Calculated properties

Within DFT-r2SCAN, Ta₄TiV₃Fe₄ (P2/m) is found to have a lattice constant a of 4.954 Å, a lattice constant b of 5.048 Å, a lattice constant c of 6.652 Å, a density of 11.46 g/cm³, a mean distance to the nearest neighbour of 2.529 Å and a β of the conventional cell of 90.00 °.

HfZr₂PtAu₂Al₃ (Amm2) ((001) biaxial strain, ε = -4.5%) was studied in DFT-PBEsol, where its density of states within about 0.2 eV of the Fermi level equals 0.368 states/eV per atom, its energy relative to the unstrained cell equals 62.05 meV/atom and its mean in-plane stress, positive in tension equals -12.65 GPa.

Within DFT-r2SCAN, RuRhCo₆ (Pmm2) ((001) biaxial strain, ε = -1%) is found to have a density of states within about 0.2 eV of the Fermi level of 0.939 states/eV per atom, a spin polarisation near the Fermi level of -32.29 % and a largest spin moment on one atom of 1.878 μB.

Within DFT-r2SCAN, BaAuRhP₂ (I4̄m2) is found to have a lowest optical phonon at the zone centre (negative if imaginary) of 41.01 cm⁻¹.

Within r2SCAN50, ordered Hg₀.₄Zn₀.₆Se₀.₈Te₀.₂ (R3m) (at 6 gigapascals) is found to have a computed smallest direct gap of 3.129 eV.

ZrSi₅N₈ (F4̄3m) was studied in DFT-PBEsol, where its bulk modulus equals 269 GPa.

Within r2SCAN-L, Hg₂MnPN₄ (Fmm2) is found to have a largest spin moment on one atom of 3.500 μB.

IrPtNi₂Al₄ (I4mm) (uniaxial strain ∥ [110]: +3%) was studied in DFT-PBEsol, where its computed band gap equals 0.00 eV.